Computed values

With PET-OMat-S (machine-learned potential), we obtain for Pt2MnSe3 (P-3m1) an energy of formation of -0.28 eV/atom.

With r2SCAN, we obtain for Ga<sub>7</sub>InP<sub>8</sub> (#156) an energy of formation of -0.47 eV/atom.

With r²SCAN+rVV10, we obtain for InBNP (#38) an energy of formation of 0.55 eV/atom.

With PBEsol, we obtain for LiBiS<sub>3</sub> (#167) (remark: doubtful: it relaxed to a cell whose proportions differ from the given one's by over 8%) an energy of formation of -0.23 eV/atom.

Calculations on Hf<sub>2</sub>CN (#166) with LDA yield an energy of formation of -1.68 eV/atom.

Measurements on TaS2 (phase not stated) find a formation enthalpy of -84.6 kcal/mol (298 K). With PET-OMAD-S (machine-learned potential), we obtain for 1T-tantalum(IV) sulfide (remark: doubtful: it includes the strain energy of another functional's geometry) an energy of formation of -1.11 eV/atom.

Calculations on a freestanding sheet of NbTeSe with r2SCAN yield an energy of formation of -0.73 eV/atom.

Calculations on Li<sub>2</sub>HgSn (#216) with PBEsol yield an energy of formation of -0.39 eV/atom.

With PBEsol, we obtain for ZrHfMn (#74) (remark: doubtful: it includes the strain energy of another functional's geometry) an energy of formation of -0.03 eV/atom.

Calculations on GeSiO<sub>4</sub> (#3) with BLYP (remark: doubtful: it includes the strain energy of another functional's geometry) yield an energy of formation of -2.18 eV/atom.

With PBE, we obtain for a freestanding sheet of Ga<sub>2</sub>SeS an energy of formation of -0.56 eV/atom.

With AM05, we obtain for Li3Sb (P4/mmm) an energy of formation of -0.44 eV/atom.

Calculations on La3Y3TaNbSe14 (P1) with MACE-MPA-0 (machine-learned potential) yield an energy of formation of -1.47 eV/atom.

Calculations on CaHgIn<sub>10</sub> (#191) with PBE yield an energy of formation of 0.01 eV/atom.

With PBEsol, we obtain for AgLaW2Se8 (I-4) an energy of formation of -0.37 eV/atom.

Calculations on ZnSn<sub>3</sub>O<sub>4</sub> (#99) with r²SCAN+rVV10 (remark: doubtful: it includes the strain energy of another functional's geometry) yield an energy of formation of -1.37 eV/atom.

With PBEsol, we obtain for BaSrZr<sub>2</sub>O<sub>6</sub> (#25) an energy of formation of -3.36 eV/atom.

Experimentally, AlSb (zincblende, F-43m) has a formation enthalpy of -50.4 kJ/mol, or -0.261 eV/atom (298.15 K). With RPBE, we obtain for wurtzite aluminum antimonide an energy of formation of -0.21 eV/atom.

Calculations on MgZn6O7 (C2/m) with r2SCAN (remark: doubtful: it includes the strain energy of another functional's geometry) yield an energy of formation of -1.73 eV/atom.

Calculations on V<sub>3</sub>Al (#223) (magnetic ordering: ferromagnetic) with PBEsol (remark: doubtful) yield an energy of formation of -0.13 eV/atom.

Calculations on Fe<sub>9</sub>Pt<sub>2</sub>Pd (#123) with PW91 (remark: doubtful: it includes the strain energy of another functional's geometry) yield an energy of formation of -0.02 eV/atom.

Calculations on Cs<sub>2</sub>AuInBr<sub>6</sub> (#31) with PBE yield an energy of formation of -1.13 eV/atom.

With PBE, we obtain for TiNbCu<sub>2</sub> (#25) an energy of formation of 0.14 eV/atom.

With optB86b-vdW, we obtain for Sn6C5Ge (Pmm2) (remark: doubtful: it includes the strain energy of another functional's geometry) an energy of formation of 0.72 eV/atom.